First-principles data

Crystal & System & Method & Remark & Mean initial-state C 1s core-level shift (CLS) in binding energy due to the defect for 2 atoms at 3.0 Å from its centre [eV] & Initial-state contribution to the defect-induced Si 2p binding-energy shift of an atom 3.0 Å from the defect's center [eV] & Initial-state contribution to the defect-induced Si 2p binding-energy shift of an atom 3.1 Å from the defect's center [eV] & Initial-state contribution to the defect-induced C 1s binding-energy shift ΔEB of an individual atom 3.1 Å from the defect center (algebraically 3rd highest of 3 distinct shifts at that distance) [eV] & Defect-induced C 1s BE shift without final-state effects (one atom 3.1 Å from the defect center, 2nd highest signed value of the 3 site types there) [eV] & Initial-state C 1s binding-energy shift caused by the defect (mean over 2 atoms 3.1 Å from the defect's centre, the highest in value of 3 sorts there) [eV] \\
\hline
heterostructure of SiO2 on 4H-SiC with (11-20) substrate orientation & C vacancy (charge 0; 2.2 Å into the 4H-SiC from the interface; nearest its centre are O at 0.4 Å, Si at 1.9 Å and Si at 1.9 Å) in a stack & PBEsol on HSE06 geometries & atoms' shifts narrowly missed their lab check; one small model of the interface; atoms move off their sites & 0.20 & -0.31 & 0.37 & -0.23 & -0.03 & 0.12 \\